Computed values

(100) La$_3$CoBi surface (space group I4/mcm), 3.7 Å film by r²SCAN (remark: doubtful) → DOS within ~0.2 eV of E$_F$ 0.630 states/eV per atom
(10-10) MoNi$_5$ surface (space group P-62m), 15.1 Å film by LDA → DOS within ~0.2 eV of E$_F$ 1.182 states/eV per atom
MoVSeTe$_3$ (space group C2/m), atomically thin sheet, 2 layers by r2SCAN+rVV10 → DOS within ~0.2 eV of E$_F$ 0.608 states/eV per atom
MgCu5 (space group C2/m) by r2SCAN+D3(BJ)-ATM → DOS within ~0.2 eV of E$_F$ 0.304 states/eV per atom
BaCuGa3 (space group I4mm), (100) surface, 4.4 Å film by HSE06 → DOS within ~0.2 eV of E$_F$ 0.684 states/eV per atom
LaFe$_2$PN (space group Cmcm) by PBEsol → DOS within ~0.2 eV of E$_F$ 0.657 states/eV per atom, modulus of rigidity (Hill average) 100.5 GPa, E$_{Hill}$ 256.6 GPa, ν$_H$ 0.277, longitudinal acoustic velocity (polycrystalline average) 6.588 km s⁻¹, v$_t$ (polycrystal) 3.660 km s⁻¹
V$_5$Ga$_3$ (space group I-4m2) by r²SCAN → DOS within ~0.2 eV of E$_F$ 0.574 states/eV per atom
Ca$_2$CuO$_3$ (space group Immm) by PBEsol+U → DOS within ~0.2 eV of E$_F$ 0.117 states/eV per atom
La2PdAl6 (space group P-3m1), (10-10) surface, 15.7 Å film by PBEsol → DOS within ~0.2 eV of E$_F$ 0.582 states/eV per atom
(110) Ru$_2$PtGa$_3$ surface (space group P4/mmm), 8.6 Å film by v2-sregTM → DOS within ~0.2 eV of E$_F$ 0.723 states/eV per atom
(001) Nb$_2$VC$_2$ surface (space group C2/m), 11.0 Å film by optB88-vdW → DOS within ~0.2 eV of E$_F$ 0.677 states/eV per atom
(100) TiAu$_4$ surface (space group I4/m), 9.7 Å film by MS-B86bl → DOS within ~0.2 eV of E$_F$ 0.607 states/eV per atom
(001) ScPdIn$_2$ surface (space group Cmcm), 10.9 Å film by PBEsol → DOS within ~0.2 eV of E$_F$ 0.611 states/eV per atom
(101) Ru$_2$ZnO$_6$ surface (space group P4$_2$/mnm), 8.1 Å film by r²SCAN → DOS within ~0.2 eV of E$_F$ 0.495 states/eV per atom
Mg$_3$AuAg$_2$, slab model of the (101) surface, about 9 Å thick ({310} on the underlying cubic axes) by r²SCAN → DOS within ~0.2 eV of E$_F$ 0.344 states/eV per atom
SrScSn (space group P4/nmm), (100) surface, 11.9 Å film by r2SCAN+SOC → DOS within ~0.2 eV of E$_F$ 1.315 states/eV per atom
(0001) CaMg$_3$Cu$_3$ surface (space group P6$_3$/m), 8.4 Å film by PBEsol (remark: doubtful) → DOS within ~0.2 eV of E$_F$ 0.442 states/eV per atom
Y4SiAs2Se (space group I-4m2), (100) surface, 11.5 Å film by PBEsol → DOS within ~0.2 eV of E$_F$ 0.196 states/eV per atom
Sr3Mg2Au3Sn (space group Amm2), (010) surface, 13.5 Å film by r2SCAN+SOC → DOS within ~0.2 eV of E$_F$ 0.577 states/eV per atom
(100) Ca$_2$Ni$_2$Zn surface (space group Immm), 8.2 Å film by PBEsol → DOS within ~0.2 eV of E$_F$ 0.563 states/eV per atom
ZrCuGa (space group Pnma), (010) surface, 4.1 Å film by HSE06 → DOS within ~0.2 eV of E$_F$ 0.601 states/eV per atom
(100) MgLaRhGe$_2$ surface (space group I-4m2), 8.3 Å film by r²SCAN → DOS within ~0.2 eV of E$_F$ 0.533 states/eV per atom
(001) V$_4$AgS$_8$ surface (space group I-4m2), 9.6 Å film by HSE06 → DOS within ~0.2 eV of E$_F$ 0.077 states/eV per atom, near-E$_F$ spin polarization -6.17 %, largest local spin magnetic moment μ$_{spin}$ 1.686 Bohr magnetons
(100) YGa$_4$ surface (space group Imma), 8.8 Å film by PBEsol (remark: doubtful) → DOS within ~0.2 eV of E$_F$ 0.402 states/eV per atom
(11-20) Mn$_2$AsSb surface (space group P-6m2), 5.6 Å film by HISS → DOS within ~0.2 eV of E$_F$ 0.254 states/eV per atom, near-E$_F$ spin polarization 97.96 %, largest local spin magnetic moment μ$_{spin}$ 4.413 Bohr magnetons
Ta3Mo, (001) film, about 11 Å thick ({332} on the underlying cubic axes), with Hf for the outermost Ta by PBEsol → DOS within ~0.2 eV of E$_F$ 0.989 states/eV per atom
Sc3Hf2N4 (space group C2/m), (001) surface, 20.2 Å film by vdW-DF2 → DOS within ~0.2 eV of E$_F$ 0.436 states/eV per atom
(110) V$_4$CrCo surface (space group P4/mmm), 8.2 Å film by r²SCAN → DOS within ~0.2 eV of E$_F$ 1.186 states/eV per atom
(100) CaRhSiN surface (space group P4/nmm), 5.8 Å film by HSE06 → DOS within ~0.2 eV of E$_F$ 0.224 states/eV per atom
(110) Hf$_2$MoPd surface (space group P4/mmm), 9.3 Å film by r²SCAN → DOS within ~0.2 eV of E$_F$ 0.976 states/eV per atom
(11-20) Zr$_2$NiAsP surface (space group P6$_3$/mmc), 5.7 Å film by PBEsol → DOS within ~0.2 eV of E$_F$ 0.679 states/eV per atom
PdPtGe (space group P3m1), (11-20) surface, 6.1 Å film by r²SCAN → DOS within ~0.2 eV of E$_F$ 0.569 states/eV per atom